Computed values

Na3CoSn3S8 in R-3m
functional: r2SCAN
Co–S nearest-neighbor distance: 2.48 Å
Sn–S nearest-neighbor distance: 2.57 Å
Na–S nearest-neighbor distance: 2.82 Å

BaCa3Te4 in P63/mmc
functional: r²SCAN+rVV10
atomic volume: 34.5 Å³/atom

NaSm$_{3}$GeS$_{7}$ in P6$_{3}$, #173
functional: r2SCAN
electron band mass: 0.95 mₑ

La2Co2SnGeC in Cm, 119Sn Mössbauer spectrum
functional: r2SCAN
Sn isomer shift relative to CaSnO$_{3}$ or SnO$_{2}$: 1.87 mm/s
ΔE$_{Q}$(Sn): -1.12 mm/s
electric field gradient V$_{zz}$ at Sn: 11.9 ×10²¹ V/m²
asymmetry parameter η of the Sn EFG tensor: 0.93

quadruple perovskite Cs$_{4}$Bi$_{2}$MnCl$_{12}$
functional: r²SCAN+U+rVV10
K/G: 1.96
longitudinal sound velocity: 2.91 km s⁻¹
transverse speed of sound: 1.61 km s⁻¹
Debye-averaged speed of sound: 1.79 km s⁻¹
Debye temperature: 169 K
κ$_{min}$: 0.34 W m⁻¹ K⁻¹

AgSnP$_{14}$ in Pnma, #62
functional: r2SCAN
electric field gradient V$_{zz}$ at Ag: -5.38 ×10²¹ V/m²
asymmetry parameter η of the Ag EFG tensor: 0.77
electric field gradient V$_{zz}$ at Sn: -16.3 ×10²¹ V/m²
asymmetry parameter η of the Sn EFG tensor: 0.46

Sr$_{2}$IrTaO$_{6}$ in Fm$\bar{3}$m, #225
functional: r2SCAN
energy separation between the two highest valence bands: 0.00 eV

cubic indium nitride
functional: r2SCAN
perceptual lightness L*: 52
CIE 1976 a* coordinate: 0.00
colour coordinate b*: 1
chroma in the CIE L*a*b* colour space: 1

C$_{13}$H$_{18}$N$_{2}$O$_{7}$ in P1, #1
functional: HSE06
theoretical E$_{g}$^dir: 5.00 eV
bandgap calculated with spin–orbit coupling (SOC): 4.94 eV

Zn2GeF6 in P-31m
functional: r2SCAN
mean Bader charge on zinc atoms: 1.51 e
mean Bader charge on germanium atoms: 1.60 e
mean Bader charge on fluorine atoms: -0.77 e

PrTbH$_{2}$Br$_{4}$ in P$\bar{6}$m2, #187
functional: r²SCAN+rVV10 shifted to the HSE06 gap
n(0): 2.08
ε$_{∞}$: 4.33
refractive index at 589 nm: 2.14
long-wavelength Δn: 0.087
birefringence (λ = 589 nm): 0.103
V-number: 24

Rb$_{2}$NaNpBr$_{6}$ in P2$_{1}$/c, #14
functional: r²SCAN+U
mean Bader charge on rubidium atoms: 0.87 e
mean Bader charge on sodium atoms: 0.88 e
mean Bader charge on neptunium atoms: 1.99 e
mean Bader charge on bromine atoms: -0.77 e

V$_{3}$Co$_{4}$Ga in P4/mmm, #123
functional: r2SCAN
atomic volume: 11.9 Å³/atom

Ca2RhH5 in I4mm
functional: HSE06
theoretical energy band gap: 1.45 eV

CaGa$_{2}$Te$_{4}$ in I$\bar{4}$, #82
functional: r²SCAN+rVV10
density of states effective mass for electrons: 0.45 mₑ
300 K effective density of conduction-band states N$_{C}$: 7.6e+18 cm⁻³
splitting between the lowest and second-lowest conduction bands: 0.21 eV
effective mass of holes: 1.8 mₑ
valence band DOS mass: 5.8 mₑ
VB effective density of states at 300 K: 3.5e+20 cm⁻³

NdCuAl$_{3}$ in I4mm, #107
functional: r2SCAN
average interband ε₂ between 800 and 2500 nm: 34

LaCo$_{3}$Sn$_{2}$ in P6$_{3}$/mmc, #194
functional: r2SCAN
optical reflectivity R at 450 nm: 44 %
optical reflectivity R at 550 nm: 48 %
optical reflectivity R at 633 nm: 49 %
optical reflectivity R at 650 nm: 52 %

CrSnSe$_{4}$ in C2/m, #12
functional: r²SCAN+rVV10
maximum spin moment within an atomic sphere: 2.77 μB

Mg$_{5}$TiAu$_{6}$ in Immm, #71
functional: r2SCAN
mean Bader charge on magnesium atoms: 1.62 e
mean Bader charge on titanium atoms: 1.55 e
mean Bader charge on gold atoms: -1.61 e

NiPd$_{5}$Al$_{6}$ in Immm, #71
functional: r2SCAN
perceptual lightness L*: 68
CIE 1976 a* coordinate: 30
colour coordinate b*: 6
chroma in the CIE L*a*b* colour space: 31

Na4Ag2AsP in Amm2
functional: r²SCAN + spin-orbit coupling
VB spin splitting: 0.00 meV
SOC-induced conduction-band spin splitting: 0.00 meV
spin-splitting coefficient α for conduction electrons: 0.08 eV Å

Sc$_{5}$TiPt$_{6}$ in Immm, #71
functional: r2SCAN
C$_{abs}$/V of a small sphere in water (400–700 nm): 27 μm²/μm³
C$_{abs}$/V of a small sphere in water (700–1350 nm): 5.9 μm²/μm³

tungsten diselenide in P6$_{3}$mc, #186
functional: r²SCAN+rVV10
incompressibility: 50 GPa
measured: WSe2 (P63/mmc): bulk modulus = 72 GPa

CaTi$_{2}$Ir$_{2}$ in I4/mmm, #139
functional: r2SCAN
remark: metallic, and in good metals electrons carry most of the heat
electron thermal conductivity k$_{e}$ at 300 K (WF law): 20 W m⁻¹ K⁻¹
K/G: 4.05
longitudinal sound velocity: 4.52 km s⁻¹
transverse speed of sound: 1.95 km s⁻¹
Debye-averaged speed of sound: 2.20 km s⁻¹
Debye temperature: 244 K
κ$_{min}$: 0.65 W m⁻¹ K⁻¹